r2SCAN+U run on Li4Ti3O8 (C2) finished: density = 3.46 g cm⁻³, ΔE vs. competing phases = 15 meV atom⁻¹
DFT (r2SCAN) run on RuMg₂B₂ (P4/mbm) finished: density = 4.85 g cm⁻³, energy of cohesion = 4.39 eV atom⁻¹, DOS at EF = 0.48 per eV per atom
DFT (r2SCAN) run on Ni₃Co₂Th (P6/mmm) finished: density = 10.43 g cm⁻³, ΔE vs. competing phases = 19 meV atom⁻¹, energy of cohesion = 5.13 eV atom⁻¹, DOS at EF = 0.70 per eV per atom
DFT-PBE run on BeTaBC (P3̄m1) finished: density = 10.02 g cm⁻³, ΔE vs. competing phases = 9 meV atom⁻¹, energy of cohesion = 7.00 eV atom⁻¹, DOS at EF = 0.16 per eV per atom